DFT results

According to r²SCAN+SOC, the Zr_Pt defect in Pt₂Si (I4/mmm, No. 139) (site fraction 1/16) has a density of states within about 0.4 eV of the Fermi energy of 0.399 states/eV per atom.
According to HSE06, the neutral Heᵢ defect in La₂Zn₅Al₃ (P4̄m2, No. 115) (simulation box of 30 atoms) has a density of states within about 0.4 eV of the Fermi energy of 0.306 states/eV per atom.
According to PBEsol, BaSrAu₂AsP (C222₁, No. 20) (remark: doubtful: it relaxed to a cell whose proportions differ from the given one's by over 8%) has a density of states within about 0.4 eV of the Fermi energy of 0.272 states/eV per atom and a ΔH_mix relative to BaSrAu₂P₂ (I4̄m2) and BaSrAu₂As₂ (I4̄m2) of 2.049 meV per atom.
According to LDA, the neutral V_Ga defect in In₅Ga₂Sn₄ (C2/m, No. 12) (simulation box of 33 atoms) has a density of states within about 0.4 eV of the Fermi energy of 0.480 states/eV per atom.
According to LDA, a neutral Cu-on-Zn antisite (next to 7 Cu and 1 Ni) in NiCu2Zn3 (P-3m1) (36-atom cell) has a density of states within about 0.4 eV of the Fermi energy of 0.355 states/eV per atom.
According to r2SCAN, the Y_La defect (9-fold site) in La₄NiGa₃ (Pmm2, No. 25) (site fraction 1/16) has a density of states within about 0.4 eV of the Fermi energy of 0.892 states/eV per atom.
At the r²SCAN+SOC level, AgCu4Al3 (Pmma) shows a density of states within about 0.4 eV of the Fermi energy of 0.224 states/eV per atom.
At the BEEF-vdW level, Te substituting for Se in Sc5SeS4 (R-3m) (1 in 4) shows a density of states within about 0.4 eV of the Fermi energy of 0.573 states/eV per atom.
At the HSE06 level, the S_B defect (6-fold site) in Ru₂B₃ (P6₃/mmc, No. 194) (site fraction 1/24) shows a density of states within about 0.4 eV of the Fermi energy of 0.155 states/eV per atom.
At the AM05 level, Ti₁₅VMo₈Co₈ (F4̄3m, No. 216) shows a density of states within about 0.4 eV of the Fermi energy of 0.915 states/eV per atom.
According to r2SCAN, the Al_Zn defect (site 2 of 5) in TiAg₃Zn₁₂ (P4/mmm, No. 123) (doped with 4.17% aluminum) has a density of states within about 0.4 eV of the Fermi energy of 0.301 states/eV per atom.
According to r²SCAN+SOC, the Pd_Ir defect (next to 12 Ir) in RuIr₃ (P6̄m2, No. 187) (site fraction 1/27) has a density of states within about 0.4 eV of the Fermi energy of 1.010 states/eV per atom.
According to PBEsol, As substituting for Ge in ScZnGe (P63/mmc) (1 in 12) has a density of states within about 0.4 eV of the Fermi energy of 0.274 states/eV per atom.
According to r2SCAN, the La_Nb defect in cubic Laves phase NbCo₂ (site fraction 1/8) has a density of states within about 0.4 eV of the Fermi energy of 1.310 states/eV per atom.
At the BEEF-vdW level, the neutral Ga_In defect (next to 1 As and 3 N) in InGaNAs (Cm, No. 8) (simulation box of 32 atoms) shows a density of states within about 0.4 eV of the Fermi energy of 0.136 states/eV per atom.
At the HSEsol level, the Ni_Fe defect in CaRuFeSi₂ (I4̄m2, No. 119) (site fraction 1/5) shows a density of states within about 0.4 eV of the Fermi energy of 0.269 states/eV per atom, a spin polarization near the Fermi level of 7.21 %, a net spin magnetic moment per cell of 9.785 μB and a largest local magnetic moment (spin contribution) of 2.864 μB.
At the r2SCAN level, the neutral v_Se defect (site 3 of 4) in a sheet of WV₃Se₈ (simulation box of 36 atoms) shows a density of states within about 0.4 eV of the Fermi energy of 0.221 states/eV per atom, a spin polarization near the Fermi level of -19.48 %, a net spin magnetic moment per cell of 9 μB and a largest local magnetic moment (spin contribution) of 1.082 μB.
According to r2SCAN, the neutral v_K defect in K₂VFCl₄ (P4/mmm, No. 123) (simulation box of 32 atoms) has a density of states within about 0.4 eV of the Fermi energy of 0.258 states/eV per atom, a spin polarization near the Fermi level of 100 %, a net spin magnetic moment per cell of 7 μB and a largest local magnetic moment (spin contribution) of 1.450 μB.
At the r2SCAN level, Ti8Mo4Ni3Rh (Pm-3m) shows a density of states within about 0.4 eV of the Fermi energy of 0.562 states/eV per atom and a ΔH_mix relative to Ti₂MoNi (Fm3̄m) and Ti₂MoRh (Fm3̄m) of -4.491 meV per atom.
According to r²SCAN+D3(BJ), the neutral v_C defect (site 1 of 6) in VSiC₂ (P3m1, No. 156) (simulation box of 48 atoms) has a density of states within about 0.4 eV of the Fermi energy of 0.367 states/eV per atom.
According to WC, the Mo_W defect in WAlO₄ (Cmmm, No. 65) (site fraction 1/4) (remark: doubtful: the cell's symmetry or starting geometry may have kept it from a lower structure) has a density of states within about 0.4 eV of the Fermi energy of 0.215 states/eV per atom.
At the optB88-vdW level, Ga₇AlN₆P₂ (P3m1, No. 156) shows a density of states within about 0.4 eV of the Fermi energy of 0.053 states/eV per atom.
According to r2SCAN, Hf₅TaC₆ (C2/m, No. 12) has a density of states within about 0.4 eV of the Fermi energy of 0.153 states/eV per atom.
At the HSE12s level, a sheet of HfZrTa2Se8 shows a density of states within about 0.4 eV of the Fermi energy of 0.336 states/eV per atom.
At the HISS level, the neutral V_Cu defect (site 2 of 2) in PtCu₆Zn (P4/mmm, No. 123) (simulation box of 32 atoms) shows a density of states within about 0.4 eV of the Fermi energy of 0.210 states/eV per atom.
According to LDA, PtNi₃GeSi₃ (R3, No. 146) has a density of states within about 0.4 eV of the Fermi energy of 0.403 states/eV per atom.
According to HSE06, the neutral V_Pt defect (6-fold site) in SrPt₄B (P6/mmm, No. 191) (simulation box of 36 atoms) has a density of states within about 0.4 eV of the Fermi energy of 0.364 states/eV per atom.
At the PBEsol level, ZrTiSn (P4/nmm, No. 129) shows a density of states within about 0.4 eV of the Fermi energy of 0.927 states/eV per atom.
According to AM05, the Hf_Zr defect (11-fold site) in Zr₆AuBi₂ (P31m, No. 157) (site fraction 1/18) has a density of states within about 0.4 eV of the Fermi energy of 0.755 states/eV per atom.
At the HSE06 level, a neutral Ge vacancy (site 4 of 5) in Sn2Ge5C (Pm) (32-atom cell) shows a density of states within about 0.4 eV of the Fermi energy of 0.166 states/eV per atom.
At the HSE12s level, the Hf_Zr defect in ZrAuIn (P6₃mc, No. 186) (site fraction 1/12) shows a density of states within about 0.4 eV of the Fermi energy of 0.246 states/eV per atom.
According to HSE06, the Ta_Zr defect in YZr₂Ga₉ (P4/mmm, No. 123) (site fraction 1/4) has a density of states within about 0.4 eV of the Fermi energy of 0.339 states/eV per atom.